Computed values

[DD-PBE0 on HSE06 geometries] zinc oxide (ZnO), point defect Ir_Zn, charge +1, spin 1, about Cs symmetry, nucleus: Ir with 5 O at 2.01 to 2.14 Å, part of the defect and with the most spin (remark: transition-metal guests' couplings missed their lab check; much of the isotropic part may be the PAW potential's error; the PAW potential made test molecules' isotropic parts too large; the orbital term is left out, and may be large; the isotropic part lacks core polarization): A_iso(¹⁹³Ir) = -50.8 MHz